Computed values

| crystal | case | theory | remark | result |
|---|---|---|---|---|
| free-standing cubic (P$\bar{4}$3m) HfO$_{2}$(111) slab with 5 cation layers | in-plane lattice relaxed, with areas as cut, bare, held to its symmetry | r2SCAN+rVV10 | not checked against measurements; keeps its phase only while its symmetry is held | ⟨M–O⟩ bond length of 3-coordinated O at the lower-vacuum-level termination 2.17 Å; average Bader charge of O bonded to 3 cations at the surface with the lower vacuum level -1.34 e; ⟨M–O⟩ bond length of 4-coordinated O at the lower-vacuum-level termination 2.19 Å; average Bader charge of O bonded to 4 cations at the surface with the lower vacuum level -1.35 e |
| substrate-free Hf$_{0.5}$Zr$_{0.5}$O$_{2}$ film with a thickness of 6 cation layers, cut parallel to the (001) plane of the polar Pca21 crystal | polar axis c, Hf and Zr in alternate planes, with 2 × (O added as a peroxide) on each face per 26 Å² cell, faces named by its polarization as cut | r2SCAN+rVV10 | not checked against measurements; the film left that phase as it relaxed, and what it became depends on the search | ⟨M–O⟩ bond length of 3-coordinated O at the negative polar (P⁻) termination 2.06 Å; average net Bader charge of O with 3 cation neighbors at the P− surface -1.29 e; ⟨M–O⟩ bond length of 4-coordinated O at the negative polar (P⁻) termination 2.23 Å; average net Bader charge of O with 4 cation neighbors at the P− surface -1.36 e; mean bond length of peroxide O bound to 1 cation (at the polarization's negative face) 2.01 Å; mean Bader charge of peroxide O bound to 1 cation (at the polarization's negative face) -0.51 e |
| freestanding (111)-oriented monoclinic ZrO$_{2}$ (P21/c) thin film with a thickness of 5 cation layers | H$_{2}$O coverage of 4 per 49 Å² on each side | r2SCAN+rVV10 | not checked against measurements | average bond length of 3-fold coordinated surface O 2.12 Å; average Bader charge of 3-fold coordinated surface O -1.31 e; average bond length of 4-fold coordinated surface O 2.19 Å; average Bader charge of 4-fold coordinated surface O -1.35 e; average M–OH bond length for surface OH coordinated to 1 cation 2.13 Å; average Bader charge on surface OH species coordinated to 1 metal atom -0.70 e |